First-principles data

Task: estimate the transition-state theory on rev-vdW-DF2//r2SCAN+rVV10 result for the reaction C5H14NSi* + H2 → SiMe3(NMe2) + H* at a full inhibitor layer of (dimethylamino)trimethylsilane (bound by SiMe3(NMe2) → SiC5H14N* + ½ H2; 1.9 per nm²) on clean (0001) surface of ruthenium (in-plane cell area 1.57 nm², pressure of the gas 10 Pa) (remark: r2SCAN+rVV10 missed its lab check on layers' densities and losses; a barrierless path may exist; includes a rearrangement of the surface; the adsorbed molecule has a nearly broken bond).
Answer: Arrhenius activation energy of the reaction from the adsorbed state (250 °C) 0.12 eV and log10 of the rate constant of the reaction from the adsorbed state in s⁻¹ (250 °C) 11.9

Q: What does transition-state theory on rev-vdW-DF2//r2SCAN+rVV10 give for the reaction Ru(EtCp)2 → C14H17Ru* + H* (by C-H scission; Ru(EtCp)2 = bis(ethylcyclopentadienyl)ruthenium) at a full inhibitor layer of butylphosphonic acid (bound by BuPO3H2 → PC4H10O3* + ½ H2; 5.4 per nm²) on clean (110) surface of tungsten (in-plane cell area 1.48 nm², pressure of the gas 10 Pa) (remark: not checked against measurements; a structure isn't fully relaxed; from a constrained structure, not a true saddle; the inhibitors move aside, over an unknown barrier; with estimated vibrations)?
A: The Arrhenius activation energy of the reaction from the adsorbed state (250 °C) is 6.17 eV, the log10 of the rate constant of the reaction from the adsorbed state in s⁻¹ (250 °C) is -46.8 and the log10 of the reaction probability per collision (250 °C) is -61.4.

Q: What does transition-state theory on rev-vdW-DF2//r2SCAN+rVV10 give for the reaction O-H* + HfCp(NMe2)3 → O-Hf(C5H5)(NMe2)2* + HNMe2 (HfCp(NMe2)3 = (cyclopentadienyl)tris(dimethylamido)hafnium) at a full inhibitor layer of (dimethylamino)trimethylsilane (bound by SiMe3(NMe2) + H* → SiC3H9* + C2H7N; 2.8 per nm²) on amorphous SiO2 with 4.1 OH per 100 Å² of surface (in-plane cell area 1.45 nm², pressure of the gas 10 Pa) (remark: not checked against measurements; from a constrained structure, not a true saddle; one patch of a glass that a learned potential made; the slab has a lower form; with estimated vibrations)?
A: The Arrhenius activation energy of the reaction from the adsorbed state (250 °C) is 2.53 eV, the log10 of the rate constant of the reaction from the adsorbed state in s⁻¹ (250 °C) is -14.1 and the log10 of the reaction probability per collision (250 °C) is -29.2.

Task: estimate the transition-state theory on r2SCAN+rVV10 result for the reaction OH* + Hacac → acac* + H2O (Hacac = acetylacetone (enol)) on amorphous Al2O3 with 7.2 OH per 100 Å² of surface (in-plane cell area 1.11 nm², pressure of the gas 10 Pa) (remark: this method missed its lab check on sticking probabilities; one patch of a glass that a learned potential made; the slab has a lower form).
Answer: Arrhenius activation energy of the reaction from the adsorbed state (250 °C) 0.60 eV, log10 of the prefactor of the reaction from the adsorbed state in s⁻¹ (250 °C) 13.1, log10 of the rate constant of the reaction from the adsorbed state in s⁻¹ (250 °C) 7.3 and log10 of the reaction probability per collision (250 °C) -0.3

Task: estimate the transition-state theory on r2SCAN+rVV10 result for the reaction Ru(tmm)(CO)3 → Ru(tmm)(CO)2* + CO* (Ru(tmm)(CO)3 = tricarbonyl(trimethylenemethane)ruthenium) at a full inhibitor layer of butylamine (bound by BuNH2 → C4H10N* + ½ H2; 6.1 per nm²), less one molecule per cell, on bare Cu(111) (1.48 nm² cell, gas at 10 Pa) (remark: not checked against measurements; an unconfirmed saddle; with estimated vibrations).
Answer: Arrhenius activation energy of the reaction from the adsorbed state (250 °C) 2.41 eV, log10 of the prefactor of the reaction from the adsorbed state in s⁻¹ (250 °C) 13.0, log10 of the rate constant of the reaction from the adsorbed state in s⁻¹ (250 °C) -10.2, log10 of the reverse rate constant in s⁻¹ (250 °C) 12.4 and log10 of the forward rate per site in s⁻¹, ignoring the reverse reaction (250 °C) -19.5

Task: estimate the transition-state theory on rev-vdW-DF2//r2SCAN+rVV10 result for the reaction [C2H2N3]* + Ru(tmm)(CO)3 → [C2H2N3]Ru(tmm)(CO)2* + CO (Ru(tmm)(CO)3 = tricarbonyl(trimethylenemethane)ruthenium) at a full inhibitor layer of 1,2,4-triazole (bound by triazole → C2H2N3* + ½ H2; 5.6 per nm²) on bare TiN(100) (1.78 nm² cell, gas at 10 Pa) (remark: not checked against measurements; its electronic state is in doubt; with estimated vibrations).
Answer: Arrhenius activation energy of the reaction from the adsorbed state (250 °C) 1.16 eV, log10 of the rate constant of the reaction from the adsorbed state in s⁻¹ (250 °C) 0.2, log10 of the reverse rate constant in s⁻¹ (250 °C) 7.9 and log10 of the reaction probability per collision (250 °C) -13.3

Task: estimate the transition-state theory on HSE06-D3(BJ)//r2SCAN+rVV10 result for the reaction O-H* + Hf(NMe2)4 → O-Hf(NMe2)3* + HNMe2 (with further changes of bonds; Hf(NMe2)4 = tetrakis(dimethylamido)hafnium) on amorphous Si2N2O surface terminated with 1.7 NH2, 3.4 OH and 3.4 NH groups per nm² (in-plane cell area 1.18 nm², pressure of the gas 10 Pa) (remark: r2SCAN+rVV10 missed its lab check on sticking probabilities; crowded by its periodic images; its edge-sharing tetrahedra may be unusually reactive; one patch of a glass that a learned potential made; the adsorbed molecule has a nearly broken bond; the slab has a lower form; with estimated vibrations).
Answer: Arrhenius activation energy of the reaction from the adsorbed state (250 °C) 0.16 eV and log10 of the rate constant of the reaction from the adsorbed state in s⁻¹ (250 °C) 9.8

Task: estimate the transition-state theory on HSE06-D3(BJ)//r2SCAN+rVV10 result for the reaction [C7H5O2]* + Ru(tmm)(CO)3 → [C7H5O2]Ru(tmm)(CO)2* + CO (Ru(tmm)(CO)3 = tricarbonyl(trimethylenemethane)ruthenium) at a full inhibitor layer of benzoic acid (bound by PhCOOH + NH2* → C7H5O2* + NH3; 4.3 per nm²), less one molecule per cell, on amorphous Si3N4 with 4.3 NH2 and 4.3 NH per 100 Å² of surface (in-plane cell area 1.16 nm², pressure of the gas 10 Pa) (remark: not checked against measurements; its edge-sharing tetrahedra may be unusually reactive; one patch of a glass that a learned potential made; the slab has a lower form; with estimated vibrations).
Answer: Arrhenius activation energy of the reaction from the adsorbed state (250 °C) 1.96 eV, log10 of the rate constant of the reaction from the adsorbed state in s⁻¹ (250 °C) -5.4, log10 of the reverse rate constant in s⁻¹ (250 °C) 10.7 and log10 of the reaction probability per collision (250 °C) -18.2

Task: estimate the transition-state theory on optB88-vdW//r2SCAN+rVV10 result for the reaction Mo(PhEt)2 → Mo(PhEt)* + PhEt (Mo(PhEt)2 = bis(ethylbenzene)molybdenum) on hydroxylated ZrO2(-111) in the monoclinic phase, with 4.5 bridging OH/nm² (in-plane cell area 1.33 nm², pressure of the gas 10 Pa) (remark: r2SCAN+rVV10 missed its lab check on sticking probabilities; a higher saddle may lie on the way; a lower path may exist; an upper limit).
Answer: Arrhenius activation energy of the reaction from the adsorbed state (250 °C) 1.65 eV, log10 of the rate constant of the reaction from the adsorbed state in s⁻¹ (250 °C) -2.3 and log10 of the reaction probability per collision (250 °C) -9.8

Task: estimate the transition-state theory on HSE06-D3(BJ)//r2SCAN+rVV10 result for the reaction O-H* + HfCp(NMe2)3 → O-Hf(C5H5)(NMe2)2* + HNMe2 (HfCp(NMe2)3 = (cyclopentadienyl)tris(dimethylamido)hafnium) at a full inhibitor layer of pivalic acid (bound by tBuCOOH + OH* → C5H9O2* + H2O; 3.3 per nm²) on amorphous HfO2 with 6.7 OH per 100 Å² of surface (in-plane cell area 1.19 nm², pressure of the gas 10 Pa) (remark: not checked against measurements; a surface atom is drawn up, over an unknown barrier; an unconfirmed saddle; one patch of a glass that a learned potential made; with estimated vibrations).
Answer: Arrhenius activation energy of the reaction from the adsorbed state (250 °C) 2.66 eV, log10 of the rate constant of the reaction from the adsorbed state in s⁻¹ (250 °C) -17.6, log10 of the reverse rate constant in s⁻¹ (250 °C) 7.5 and log10 of the reaction probability per collision (250 °C) -31.1

Q: What does transition-state theory on HSE06-D3(BJ)//r2SCAN+rVV10 give for the reaction MoCl5 → MoCl4* + Cl* at a full inhibitor layer of acetic acid (bound by AcOH + OH* → C2H3O2* + H2O; 4.1 per nm²) on amorphous TiO2 with 4.1 OH per 100 Å² of surface (in-plane cell area 1.46 nm², pressure of the gas 10 Pa) (remark: not checked against measurements; one patch of a glass that a learned potential made; with estimated vibrations)?
A: The Arrhenius activation energy of the reaction from the adsorbed state (400 °C) is 0.71 eV, the log10 of the rate constant of the reaction from the adsorbed state in s⁻¹ (400 °C) is 7.9, the log10 of the reverse rate constant in s⁻¹ (400 °C) is 11.1 and the log10 of the forward rate per site in s⁻¹, ignoring the reverse reaction (400 °C) is 1.2.